DFT results

r2SCAN+rVV10//rev-vdW-DF2 gives SiH3OH(ads) → SiH2OH(ads) + H(ads) on the Ru(0001) surface (remark: the same calculation in rev-vdW-DF2 missed its lab check; it probably has a faster way to split; no saddle was found on the path; a reactant or product has no intact minimum) a highest energy on the proposed pathway, relative to the vapour-phase reactant of -3.18 eV.
r2SCAN + Boltzmann transport with a constant relaxation time predicts that Zr2Ni2In (P4/mbm, tetragonal) (r2SCAN structure) (remark: this method missed its lab check on Hall coefficients for a constant mean free path; so anisotropic that a polycrystal's value can lie far from the mean) has an ordinary R_H (B ∥ a, B → 0, 295 K) of 3.18 ×10⁻¹⁰ m³/C, a weak-field ordinary Hall constant at 295 K for a c-axis field (positive if hole-like) of 8.98 ×10⁻¹⁰ m³/C and a directionally averaged low-field Hall coefficient R_0 at T = 295 K of 5.11 ×10⁻¹⁰ m³/C.
PBE0-D3(BJ)//ωB97X-D3(BJ) gives the gas-phase abstraction pathway from Al(CH3)3 + CH3 to Al(CH2)(CH3)2 + CH4 (remark: the same calculation in ωB97M-V missed its lab check on activation energies) an enthalpy of the doublet transition state relative to the separated reactants at 298 K of 30.3 kJ mol⁻¹.
r2SCAN ΔSCF on r2SCAN+rVV10 geometries gives a C atom (in C5O5W; bonded to O and W; one of 3 alike) of the adsorbed product of the step W(CO)6 → W(CO)5* + CO* on clean W(110) (coverage 0.88 per nm²) (remark: its lab check passed, but had no case like this; the product may have lower forms) an E_B(C 1s) (E_F = 0, calibrated to one experimental line) of 285.95 eV.
r2SCAN gives an In atom (neighbours O at 2.06, 2.07, 2.08 and 2.09 Å; H at 1.96 Å; nearest metal Zn at 2.85 Å; 1.96 Å from the defect) at interstitial H (charge 0; as H on metal; nearest metals Zn at 1.7 Å, In at 2.0 Å, Zn at 2.3 Å, In at 2.8 Å and In at 2.9 Å) in a-InZnO (In:Zn = 1:2) (remark: a learned potential made the glass; the structure isn't a minimum in HSE06; this form is never the stable one in HSE06) a s-orbital spin population in the atom's PAW sphere of -0.007 electrons, a p contribution to the atom's net spin in its projector augmented-wave (PAW) sphere of 0.002 electrons and a local d spin magnetization in the PAW sphere of 0.020 electrons.
r2SCAN+rVV10 gives a free-standing (001) film of 4 cation layers cut from tetragonal (P42/nmc) Hf0.5Zr0.5O2 (indexed on a 3.6 × 3.6 × 5.2 Å cell, Hf and Zr in alternate planes, with 2 H2O taken up on each face per 26 Å² cell) (remark: not checked against measurements; it may have no barrier to the lower form; sensitive to the arrangement of H; only metastable; the k-mesh can miss a band edge) an ionization energy of the surface with the higher vacuum level of 5.73 eV, a surface ionization potential on the side where the vacuum level lies lower of 5.16 eV, an E_vac − E_CBM at the surface with the higher vacuum level of 1.45 eV, an electron affinity relative to the lower of the film's two vacuum levels of 0.88 eV and a theoretical energy band gap (counting any surface states) of 4.28 eV.
r2SCAN+rVV10 gives a surface Si atom (bonded to 3 O, and to O of the adsorbate; 1.4 Å below the adsorbate-free surface's top heavy atom) beside the adsorbed product of the step OH* + CF3COOH → O2CCF3* + H2O on α-cristobalite SiO2(101) with 4.9 Q³ silanols/nm² (coverage 0.61 per nm²) (remark: the product may have lower forms) a smallest bond length d(Si–O) of 1.60 Å, a length of the longest silicon–oxygen bond of 1.61 Å and a d(Si–O_ads) of 1.67 Å.
ωB97M-V//ωB97X-D3(BJ) predicts that the electron-impact fragmentation of Zr(NH2)4 gas into the positive ion Zr(NH2)3⁺ and the negative ion NH2⁻ (remark: not checked against measurements) has a thermochemical threshold at 0 K of 9.32 eV.
scalar-relativistic r2SCAN predicts that a neutral Pt atom interacting with a neutral Pb atom in vacuum (lowest electronic state found, relative to the separate atoms) (remark: not checked against measurements) has an interaction energy at a separation of 1 Å of 387.0 eV and an interaction energy at a separation of 1.1 Å of 247.8 eV.
PBEsol gives Cl at the Σ9 (221)[1-10] symmetric tilt grain boundary in fcc Rh (one solute atom per 0.87 nm²) (remark: only its sign in r2SCAN was checked against measurements) a Rice-Wang change in cleavage work per impurity atom (negative when embrittling), impurity at its minimum-energy site on either cleaved surface of -3.85 eV.
HISS gives lithium substituting for gallium in beta-gallium oxide (on the Ga site with 6 O neighbours at a mean 2.00 Å, net spin 1 μB at charge -1 and 0 μB at charge -2, in a metastable form at charge -1) a total mass-weighted distortion ΔQ (-1/-2) of 2.34 amu^½ Å and a maximum displacement of any atom between the q = -1 and q = -2 geometries of 0.19 Å.
r2SCAN+rVV10 gives one Kr atom in porous carbon-doped oxide (SiCOH) with a methyl-to-silicon ratio of 2:3 (Si27C18O45H54 supercell) (at one cell's lowest site, centred 3.13 Å from the nearest atom of the undisturbed glass, closest contact Kr to H 3.15 Å) (remark: not checked against measurements; the glass is a bond-switching model) a gas insertion energy E_ins (w.r.t. the free gas, negative for binding) of -0.20 eV and a solution-energy zero-point correction ΔE_ZPE of 0.00 eV.
rev-vdW-DF2 predicts that Mo(NO) adsorbed on Mo(111) (remark: some starts fell apart, so it may be short-lived) has a net atoms-in-molecules (AIM) charge of the adsorbate of -0.82 e, a ΔWF on adsorption, 1.2 nm² per adsorbate of 0.31 eV and a highest harmonic vibrational frequency of the adsorbate of 888 cm⁻¹.
ωB97M(2)//PBE0-D3(BJ) gives the gas-phase reaction Pb(NH2)4 → Pb(NH2)3 + NH2 (remark: not checked against measurements) a reaction enthalpy for bond cleavage at 298 K of 211.1 kJ mol⁻¹.
ωB97X-D3(BJ) predicts that gaseous CoFCl (name: chlorofluorocobalt) has a Hirshfeld atomic charge of Co of 0.59 e, a Hirshfeld atomic charge of F of -0.32 e, a Hirshfeld atomic charge of Cl of -0.27 e, a Hirshfeld ρ_s(Co) of 2.78, a Hirshfeld ρ_s(F) of 0.12 and a Hirshfeld ρ_s(Cl) of 0.10.
PBE0-D4//rev-vdW-DF2 gives solid Ga(C3H9As)Cl3 (C3H9As has SMILES C[As](C)C) (molecular crystal, space group P21/m, 2 formula units per primitive cell) (remark: the same calculation in rev-vdW-DF2 missed its lab check on differences between like compounds) a static energy of sublimation ΔE_sub, phonons and molecular vibrations excluded of 123.2 kJ mol⁻¹, a ΔH_sub(298 K) of 117.8 kJ mol⁻¹ and a D4 dispersion correction to the static sublimation energy of 91.3 kJ mol⁻¹.
ωB97M-V/SMD//B3LYP-D4 gives HF-mediated Ge–Si bond scission in the SiGe model cluster GeHF2-SiH3 in water (3 further explicit waters, etchant at 1 mol/L, an alternative to the lowest path found, associative path) (remark: this method missed its lab check; ωB97M-V's barriers for Ge and SiGe are far above those from measured etch rates) a Gibbs free energy of activation ΔG‡ at 25 °C for the greatest climb from the reactants or any previously reached minimum of 189.5 kJ mol⁻¹.
transition-state theory on r2SCAN+rVV10 (no better than guessing on published processes) gives the initial uptake of HfI4 after the inhibitor butanal (100 Pa; a full layer wherever it stays) on clean Ru(0001) surface versus an a-HfO2 surface with 6.7 OH groups per nm² (precursor at 10 Pa) (remark: this method missed its lab check on sticking probabilities; first steps on ideal surfaces, not a film's selectivity; one patch of a glass that a learned potential made; the limits are for a further step that takes 1 s or no time; this approach missed its lab check on selectivity; uptake on HfO2 is rough; uptake on Ru(0001) is rough) a lower bound on log10 of the ratio of uptake rates, Ru(0001) to HfO2, at 350 °C of -4.4 and an upper estimate of log10 of the uptake rate on Ru(0001) relative to HfO2 at 350 °C of -3.2.
r2SCAN+rVV10 gives a pseudomorphic Co film on Al(111) (remark: this method missed its lab check on wetting; the reference is hcp Co, though this method puts fcc lower) a formation energy per atom of monolayer 1 relative to the unstrained bulk metal (negative = wetting) of 0.67 eV, a formation energy per atom of monolayer 2 relative to the unstrained bulk metal of 0.18 eV, a formation energy per atom of monolayer 3 relative to the unstrained bulk metal of 0.29 eV and a change in surface free energy from the first ML at 0 K, with the metal chemical potential set to the bulk metal of 1.57 J/m^2.
RPBE predicts that W on Co's site in Co (Fm-3m) has a local magnetic moment on the solute atom of -0.5 Bohr magnetons and a defect-induced change in total magnetic moment of -4.6 Bohr magnetons.
rev-vdW-DF2 predicts that the reaction AlFI3* → AlFI2* + I* on Al/Ir-terminated IrAl(110) (remark: the saddle has no imaginary mode on a rigid slab; the barrier may be too low, as DFT didn't follow the whole path) has a d_TS(Al-I), breaking bond of 3.39 Å, a net Bader charge of the adsorbate at the transition state of 0.00 e and a ΔZPE‡ (forward) of 0.00 eV.
r2SCAN with spin–orbit coupling + Boltzmann transport with a constant mean free path predicts that CaPtAs (I41md, tetragonal) (r2SCAN structure) (remark: not checked against measurements) has a transverse orbital magnetoresistance ratio averaged over three axes for field times mean free path of 100 T nm of 5.9 %, a transverse orbital magnetoresistance ratio averaged over three axes for field times mean free path of 1000 T nm of 90 %, a longitudinal orbital MR ratio [ρ(B) − ρ(0)]/ρ(0) at Bℓ = 100 T nm, three-axis mean of 2.1 % and a longitudinal orbital MR ratio [ρ(B) − ρ(0)]/ρ(0) at Bℓ = 1000 T nm, three-axis mean of 17 %.
ωB97M-V//ωB97X-D3(BJ) gives gaseous Htriaz (name: 1,3-diisopropyltriazene) a N(2p) character of the hole left by vertical ionisation of 79 %, a C(2p) character of the hole left by vertical ionisation of 11 %, a N(2s) character of the hole left by vertical ionisation of 4 % and a hole-orbital RMS radius (vertical ionisation) of 1.8 Å.
B2GP-PLYP-D3(BJ)//ωB97X-D3(BJ) gives the gas-phase dissociative ionization e⁻ + Ru(allyl)Cl(CO)2 → Ru(allyl)(CO)2⁺ + Cl + 2 e⁻ (remark: not checked against measurements) a thermochemical threshold at 0 K of 10.42 eV.
LDA gives (Al + Sb)-doped rutile TiO2 (16-f.u. cell, Ti sites substituted with 1 Al and 1 Sb) (lowest arrangement found, stress-free, space group Fmm2, the ideal rutile cell's axes a ≤ b, single domain at 0 K and fixed strain) (remark: the same calculation in r2SCAN+rVV10 missed its lab check; the cell is polar, so this may be a frozen ferroelectric's response; undoped rutile TiO2 comes out much too soft) a dielectric constant along c between fields of ±1 MV/cm of 192, a field-induced polarization at 1 MV/cm along c (stiffer field polarity) of 16.29 μC/cm², an energy storage density at 1 MV/cm in the stiffer direction along the c axis of 7.42 J/cm³, an induced polarization at 1 MV/cm in the softer direction along the c axis of 17.59 μC/cm² and an electrostatic energy density stored under a field of 1 MV/cm applied in the softer sense of the c axis of 8.22 J/cm³.
r2SCAN predicts that boron substituting for silicon paired with interstitial hydrogen in 4H-silicon carbide (4H polytype, charge 0, C3v symmetry, atom: the defect's B, with 1 H and 3 C as neighbours) has an ω_E (stiffest axis, all other atoms clamped) of 723 cm⁻¹, a second-highest vibrational wavenumber from the single-atom partial Hessian (all other atoms frozen) of 722 cm⁻¹ and an Einstein wavenumber along the softest principal axis (all other atoms fixed) of 616 cm⁻¹.
rev-vdW-DF2 gives P in place of one Ni atom 0.7 Å below the Ni-terminated δ-Ni2Si(100) surface (axes b < a < c) (remark: this method missed its lab check on pure metals; the clean slab may be magnetic) a ΔE for host + PH3(g) → host with P replacing one Ni + 3/2 H2(g) + Ni(s, ferromagnetic) of -0.04 eV.
PBE0-D3(BJ) gives the gas-phase reaction CH3NH2 → CH3 + NH2 a ΔH_rxn at 298 K of 347.7 kJ mol⁻¹ and a reaction entropy ΔS at T = 298 K and p = 1 bar of 149 J/(mol K).
HSE06-D3(BJ)//r2SCAN+rVV10 gives the etch step *Al + *OH + HF(g) + HF(g) → *Al-F + HF(g) + H2O(g) (HF turning OH into H2O, with a second HF as the proton's relay) on AlN(0001), with OH on three in four of the top Al atoms and H2O on the rest (1.00 nm² cell) (remark: not checked against measurements; other bonds change too; the polar slab has an unscreened field; the surface is metastable, as it has a lower form) a co-adsorption energy of the two reactant molecules (negative if bound) of -1.56 eV, an E(separated products) − E(separated reactants) of -0.37 eV, a reaction energy ΔE_r (free reactants to adsorbed products, desorption excluded) of -1.52 eV and a desorption energy E_des of both gas-phase products of 1.15 eV.
r2SCAN gives an O atom (bonded to 2 In and 2 Ga; 2.75 Å from the defect) at an O vacancy holding one H (charge -1; as H on metal; the missing O was bonded to 1 In and 2 Ga; nearest metals Ga at 1.6 Å, In at 2.1 Å, Ga at 2.5 Å, Zn at 3.4 Å and In at 3.5 Å) in low-density amorphous InGaZnO4 (5.53 g/cm³) (remark: not checked against measurements; a learned potential made the glass; metals trap two of the electrons, and in HSE06 such forms are almost never as stable as charge +1; includes a lasting rearrangement of the glass; without the cell's charged background, about 0.2 eV higher per unit of positive charge; with the core hole its sign may differ) an initial-state O 1s core-level binding energy shift relative to the O average in the defect-free film of 0.24 eV and an initial-state contribution to the O 1s binding energy shift, referenced to the same atom with no defect present of -0.08 eV.
PBE0-D3(BJ) predicts that the gas-phase reaction SnMe2(NMe2)2 → SnMe(NMe2)2 + Me has a reaction enthalpy for bond cleavage at 298 K of 258.6 kJ mol⁻¹ and a reaction entropy ΔS_r (298 K, 1 bar) of 158 J/(mol K).
B2GP-PLYP-D3(BJ)//ωB97X-D3(BJ) gives the process CoOI(g) + e⁻ → CoO(g) + I⁺(g) + 2e⁻ (remark: not checked against measurements; includes a large, rough spin-orbit shift; spin-contaminated) a thermochemical threshold at 0 K of 13.79 eV.